Calculated properties

With r²SCAN, we obtain for zinc-blende Si0.5Ge0.5 a calculated band-gap energy of 0.8 eV. As measured, Si0.5Ge0.5 (alloy, amorphous) has an optical gap of 1.45 eV (film, hydrogenated a-Si,Ge:H, about 50 at.% Ge, glow discharge, Tauc plot).

With HSE06@PBE, we obtain for InAlO3 (R3m) (-3% equibiaxial strain in (11-20), other strain components zero) a calculated band-gap energy of 4.3 eV.

With GGA-PBE, we obtain for silver(I) fluoride (Pm-3m) a calculated band-gap energy of 0.0 eV. Experimentally, AgF (phase not stated) has a band gap of 2.8 eV (single crystal, indirect).

Calculations on HfSi2O6 (C222) (pressure: 12 GPa) with LAK yield a calculated band-gap energy of 4.5 eV.

With GGA-PBE, we obtain for SnPbGeSi3N8 (Pm) (+1% biaxial strain in the (001) plane) a calculated band-gap energy of 1.1 eV.

With GW (G0W0@PBE), we obtain for titanium orthosilicate (P-421m) a calculated band-gap energy of 3.4 eV.

With PW91, we obtain for Cd2OS (P3m1) a calculated band-gap energy of 0.0 eV.

With HSE06@PBE, we obtain for HfZrN2O (Cm) a calculated band-gap energy of 3.1 eV.

With HSE06@PBE, we obtain for beta-lithium arsenate (+1.5% equibiaxial strain in (001), other strain components zero) a calculated band-gap energy of 5.9 eV.

With GW (G0W0@PBEsol), we obtain for GaBP2 (P3m1) (-0.5% biaxial strain in the (0001) plane) a calculated band-gap energy of 0.9 eV.

With HSE, we obtain for Ga2NAs (R3m) a calculated band-gap energy of 0.0 eV.

With HSE06@PBE, we obtain for ordered Sn0.5Si0.5O2 (Pmma) a calculated band-gap energy of 4.2 eV.